Computed values

- YPdSi (space group Pmmn, no. 59), r2SCAN-optimized geometry with lattice parameters a < c < b: r²SCAN+SOC ρ₀λ product along a (constant mean free path approximation) 17.2 ×10⁻¹⁶ Ω m², resistivity–mean free path product for transport along b, constant-λ approximation 29.6 ×10⁻¹⁶ Ω m², ρ₀λ product along c (constant mean free path approximation) 43.3 ×10⁻¹⁶ Ω m², constant-mean-free-path ρλ (harmonic mean over the three principal axes) 26.1 ×10⁻¹⁶ Ω m²
- Ca–Lu pair (neutral atoms, isolated), lowest electronic state found, unrestricted calculation: scalar-relativistic r²SCAN expectation value of the S² operator with the atoms 0.7 Å apart 3.76, expectation value of the S² operator with the atoms 0.8 Å apart 0.76, expectation value of the S² operator with the atoms 0.9 Å apart 0.76, expectation value of the S² operator with the atoms 1 Å apart 0.75, expectation value of the S² operator with the atoms 1.1 Å apart 0.75, expectation value of the S² operator with the atoms 1.2 Å apart 3.76